Calculated properties

clean W(110) surface, MoCl5 adsorbed on a full inhibitor layer of butanethiol (bound by BuSH → C4H9S* + ½ H2; 6.1 per nm²), less one molecule per cell,, 1.48 nm² periodic slab model
functional: r2SCAN+rVV10
remark: it binds more strongly between the inhibitors; the adsorbed precursor is ionized, so this holds only at about one per cell; the reference layer relaxed to a lower form
closest Cl···H contact, Cl of the molecule to H of an inhibitor: 2.68 angstrom
vertical distance of the precursor's Mo above the undisturbed layer's highest heavy atom: 1.5 angstrom
adsorbate net charge from Bader analysis: -0.82 e